Simulation summary

r2SCAN+rVV10 gives CrVP (Pnma) a shear modulus of 116 GPa and a Young modulus of 287 GPa.

r²SCAN predicts that wadsleyite (Mg2SiO4) (Imma) has a density ρ of 3.49 g/cc, a ΔE vs. competing phases of 37 meV atom⁻¹ and a cohesive energy (E_coh) of 5.81 eV atom⁻¹. As measured, Mg2SiO4 (Imma) has a density of 3.47 g/cm³ (wadsleyite, up to 3 wt% possible).

r²SCAN predicts that Cr2SnF7 (P2) has a calculated band gap of 0.0 eV.

r²SCAN gives RhMg2Sb (F-43m) a density ρ of 6.36 g/cc, a ΔE vs. competing phases of 291 meV atom⁻¹, a cohesive energy (E_coh) of 3.13 eV atom⁻¹ and a N(EF) of 0.20 per eV per atom.

r²SCAN predicts that Ni4YAs2(221) surface (P4_2/mnm) (non-spin-polarized) has a specific surface energy of 1.4 J/m^2.

r²SCAN predicts that Zr12O23 (P1) has a compression modulus of 155 GPa.

r²SCAN predicts that γ-Ni31Si12(10-10) surface (non-spin-polarized) has a specific surface energy of 2.1 J/m^2.

r²SCAN gives Ti4GaGe3Sb3Te (Pm) a shear modulus of 68 GPa and a Young modulus of 165 GPa.

r²SCAN gives CoFe3Sc2(100) surface (P4_332) a specific surface energy of 2.3 J/m^2.

r²SCAN gives ordered Sn0.5Ge0.5O2 (Cmmm) a shear modulus of 118 GPa and a Young modulus of 302 GPa.

r²SCAN gives ordered TiGe0.5Si1.5(130) surface (C2) (remark: on the TiGeSi side of (130), O next to Ti, H to Si) a r²SCAN co-adsorption energy of adjacent H2O fragments of -1.62 eV.

G0W0 with spin-orbit coupling predicts that Bi2Ca4O9 (P-3c1) has a calculated band gap of 3.6 eV.